Calculated properties

According to HSE06, Tl2AgRhH6 (space group P-3m1) has a theoretical E_g of 2.33 eV.

According to HSE06, CoPd8 (space group I4/mmm) has a theoretical E_g of 0.00 eV.

According to r2SCAN, γ-Mg2GeO4 (uniaxially strained by +3.6% along [001], zero transverse strain) has a theoretical E_g of 3.77 eV. In the lab, Mg2GeO4 (spinel, Fd-3m) shows an optical gap of 5.1 eV (film, spectroscopic ellipsometry).

At the DD-RSH-CAM level, ScIn2N3 (space group P3m1) ((0001) plane strained biaxially by -2%) shows a theoretical E_g of 1.64 eV.

At the HISS level, Na2PbSnCl6 (space group R3) shows a theoretical E_g of 4.55 eV.

At the HISS level, SnGeAs2 (space group I-42d) (remark: doubtful: it relaxed to a cell whose proportions differ from the given one's by over 8%) shows a theoretical E_g of 0.00 eV.

According to TM, W4C2SiGe (space group P-6m2) (using the Ta4C2SiGe cell parameters) has a theoretical E_g of 0.00 eV.

At the revM11 level, Hg3SSe2 (space group P3m1) (using the Cd3SSe2 cell parameters) shows a theoretical E_g of 4.06 eV.

At the r²SCAN-L level, Y3LuCo4 (space group Cm) (at 2.5 GPa) shows a theoretical E_g of 0.00 eV.

According to HSE06, Cd7S4Te3 (space group R3m) has a theoretical E_g of 0.64 eV.

According to DD-r²SCANH, CsRb2InBr4 (space group P2/m) (+3.6% uniaxial strain along [010]) has a theoretical E_g of 5.31 eV.

At the HSE06 level, RbKPdC2 (space group P3m1) shows a theoretical E_g of 2.38 eV.

According to HISS, Mg2Cd2HgTe5 (space group Imm2) has a theoretical E_g of 2.13 eV.

At the WC level, YNiHgGe2 (space group I-4m2) ((001) plane strained biaxially by +0.75%) shows a theoretical E_g of 0.00 eV.

At the HSE06 level, PbSn2ZnS4 (space group Cm) ((100) plane strained biaxially by +1.5%) shows a theoretical E_g of 1.78 eV.

At the DD-PBE0 level, Rb2AsF5 (space group I4mm) shows a theoretical E_g of 9.25 eV.